Computed values

Within r2SCAN molecular dynamics, the recoil ejection of O from the surface of rearranged form of fluorinated β-Ga2O3(010), with terminal F and bridging F (kick 50° from the outward normal at a random open azimuth to the O atom, which has 3 O-Ga bonds to the surface and lies 1.75 Å below the highest atom, 1.37 nm² cell at 0 K, one trajectory after a recoil of 12.45 eV) is found to have an outward normal displacement of O at t = 82.7 fs of 3.52 angstrom.
The recoil ejection of O from the surface of bare a-InGaZnO4 (kick along the outward normal to the O atom, which has 1 O-Zn and 2 O-Ga bonds to the surface and lies 0.90 Å below the highest atom, 1.16 nm² cell at 0 K, one trajectory after a recoil of 8.014 eV) was studied in r2SCAN molecular dynamics (remark: a learned potential made the glass), where its outward normal displacement of O at t = 5.57 fs equals 0.54 angstrom, its outward normal displacement of O at t = 11.88 fs equals 1.07 angstrom, its outward normal displacement of O at t = 18.79 fs equals 1.50 angstrom, its outward normal displacement of O at t = 31.23 fs equals 2.02 angstrom, its outward normal displacement of O at t = 47.81 fs equals 2.54 angstrom and its outward normal displacement of O at t = 68.81 fs equals 3.07 angstrom.
Within r2SCAN molecular dynamics, the recoil ejection of O from the surface of bare hexagonal La2O3(0001) (kick along the outward normal to the O atom, which has 3 O-La bonds to the surface and is outermost, 1.20 nm² cell at 0 K, one trajectory after a recoil of 10.56 eV) is found to have an outward normal displacement of O at t = 48.08 fs of 3.56 angstrom and an outward normal displacement of O at t = 57.44 fs of 4.01 angstrom.